Computed values

the gas-phase protolysis CoCl2 + HI → CoClI + HCl
functional: ωB97X-D3(BJ)
length of the new cobalt–iodine bond in the first reaction product: 2.40 Å
BO_Mayer(Co–I) of the new bond in product 1: 1.27
Hirshfeld partial charge on the Co atom of the first product: 0.38 e
distance between the newly bonded H and Cl atoms in the second product: 1.28 Å
Mayer bond order between the newly bonded H and Cl atoms in the second product: 0.99

bare W(110), reaction [S]* + MoO2Cl2 → Cl* + [S]MoO2Cl* at a full inhibitor layer of butanethiol (bound by BuSH → C4H9* + S* + ½ H2; 2.7 per nm²), 1.48 nm² cell, gas at 10 Pa
functional: transition-state theory on r2SCAN+rVV10
remark: not checked against measurements; from a constrained structure, not a true saddle; the adsorbed precursor is ionized, so this holds only at about one per cell; the product can fall back, so it assumes a further step that takes 1 s; the top may be a constrained point on the way into the layer; with estimated vibrations
log10 of the net rate per site in s⁻¹ at 250 °C, ignoring competing reactions: -8.1
log10 of the net rate per site in s⁻¹ at 400 °C, ignoring competing reactions: -9.4
log10 of the net rate per site in s⁻¹ at 550 °C, ignoring competing reactions: -10.3

tetragonal (P42/nmc) HfO2 with N on 1.56% of the anion sites and F on 1.56% of the anion sites, Hf32O62NF periodic cell, no epitaxial constraint, relaxed lattice
functional: r2SCAN+rVV10
remark: not checked against measurements
theoretical band gap (counting any defect levels): 4.57 eV

cyclo[CH(CH(CH3)2)CH2CH2CH(CH3)CH2CH2] adsorbed on Ru(10-15)
functional: detailed balance with unit sticking on r2SCAN+rVV10//rev-vdW-DF2
remark: the same calculation in rev-vdW-DF2 missed its lab check on binding energies
log10 k_des (s⁻¹) at 200 °C: -1.2
log10 k_des (s⁻¹) at 300 °C: 2.1
log10 k_des (s⁻¹) at 400 °C: 4.3

homogeneous gas-phase protolytic reaction between SiH(CH3)3 and HCl producing SiCl(CH3)3 and H2
functional: PW6B95-D3(BJ)//ωB97X-D3(BJ)
enthalpy of reaction at 298 K: -103.5 kJ/mol

t-ZrO2 (001) slab in vacuum (P42/nmc, 6 cation layers), indices referred to a 3.6 × 3.6 × 5.2 Å cell, 1 × (2 N substituting for 3 O) per 26 Å² surface cell on each side
functional: LDA on r2SCAN+rVV10 geometries
remark: not checked against measurements
polymorph energy of the bulk from which the slab was cut, measured from the monoclinic (P21/c) bulk: 54.7 meV per cation

asymmetric Σ5 (430)/(100) [001] tilt boundary in fcc iridium
functional: GGA-PBEsol
remark: not checked against measurements
W_sep: 4.83 J/m²

Hf0.5Zr0.5O2, tetragonal, S.G. P42/nmc, cation sites 3.12% Ge and 3.12% Ti, σ = 0, single SQS configuration, Hf15Zr15GeTiO64
functional: LDA
remark: the same calculation in r2SCAN+rVV10 missed its lab check; the cell is held, and may deform if free
average clamped static dielectric constant: 42.7
lowest principal static dielectric constant at constant strain: 21.0
middle principal static relative permittivity at fixed strain: 51.1
largest principal static dielectric constant at fixed strain: 56.1

Al5Mo in R-3c, randomly placed Al atoms on Mo sites, 6.2 per 100 lattice sites, or 38% of the Mo sites
functional: r2SCAN on PBEsol geometries
DOS at EF: 0.35 states/(eV atom)

transformation of HF plus SiCl(SiH3)3 into HCl plus SiF(SiH3)3 under aqueous conditions, 1 molar in pure water, molecules treated as undissociated, explicit solvent omitted
functional: ωB97M-V/SMD//B3LYP-D4
remark: checked against only a few measurements; the continuum hydrates HF too weakly
Gibbs free energy change for the reaction at 25 °C: -9.4 kJ/mol
change in electronic energy on reaction: -3.2 kJ/mol

non-crystalline Al2O3 with 7.2 surface OH groups per square nanometer, reaction O-H* + MoCl5 → O-MoCl4* + HCl at a full inhibitor layer of iodoethane (bound by EtI + H* → C2H5* + HI; 4.5 per nm²), less one molecule per cell,, 1.11 nm² surface unit cell, gas-phase pressure of 10 Pa
functional: transition-state theory on optB88-vdW//r2SCAN+rVV10
remark: not checked against measurements; one patch of a glass that a learned potential made; the slab has a lower form; with estimated vibrations
Arrhenius parameter Ea for the rate constant from the adsorbed state at 400 °C: 0.66 eV
log10 of the first-order rate constant for reaction of the adsorbed species, in s⁻¹, at 400 °C: 6.7
log10 of the backward rate constant (s⁻¹) at 400 °C: 7.4
log10 of the reactive sticking coefficient at 400 °C: -4.4

Si(CH3)(N(C(CH3)(NCH(CH3)2))(CH(CH3)2)) adsorbed on Cu(111)
functional: RPBE//rev-vdW-DF2
remark: the same calculation in rev-vdW-DF2 missed its lab check
formation energy (gas-phase reference states: CH4, SiH4, NH3, H2): 9.74 eV